- intermediate 2 of the aqueous Ga(OH)₂(H₂O)-SbH₂ + HBr reaction (Ga-Sb bond breaking, cluster model of GaSb), 3 further explicit waters, etchant at 1 mol/L, its parts already together, a path on which the metal first binds the new group; at this point: with the bond whole and a new group other than water on the metal: B3LYP-D4/C-PCM Ga-Sb distance (bond to the leaving group) 2.681 Å, Ga-Br distance (new bond) 2.380 Å, angle between the new bond and the bond to the leaving group 109 degrees